DFT results

ZrTiSe2Te2 (P3m1, trigonal), neutral Te-on-Se antisite defect (next to 3 Zr), supercell of 24 atoms
functional: r2SCAN+D3(BJ)
density of states within about 0.4 eV of the Fermi level: 0.357 states/eV per atom

Nb4GaC3 (P6_3/mmc, hexagonal), P replacing C (site 1 of 2), 4.17% P doping
functional: HSE06
density of states within about 0.4 eV of the Fermi level: 0.253 states/eV per atom

Ba3SrPt3 (R-3, rhombohedral), neutral vacancy on the Sr sublattice, supercell of 28 atoms
functional: PBEsol
density of states within about 0.4 eV of the Fermi level: 0.476 states/eV per atom

Fe5CoGe6 (P2/m, monoclinic), neutral vacancy on the Fe sublattice (site 2 of 4), supercell of 24 atoms
functional: HISS
density of states within about 0.4 eV of the Fermi level: 0.276 states/eV per atom
spin polarisation near the Fermi level: 1.88 %
net spin moment of the cell: 26.04 μB
largest spin moment on one atom: 2.897 μB